Q: What does binary-encounter-Bethe (BEB) theory on Hartree-Fock orbitals with an ωB97M-V threshold give for gaseous ReO2 (name: rhenium dioxide) (remark: not checked against measurements; Hartree-Fock's electronic state may differ from DFT's)?
A: The maximum total ionisation cross section by electron impact is 6.78 Å² and the electron energy E_max at peak ionization cross section is 91 eV.

Q: What does binary-encounter-Bethe (BEB) theory on Hartree-Fock orbitals with an ωB97M-V threshold give for gaseous SiFI3 (name: fluorotriiodosilane) (remark: not checked against measurements)?
A: The maximum total ionisation cross section by electron impact is 17.9 Å² and the electron energy E_max at peak ionization cross section is 60 eV.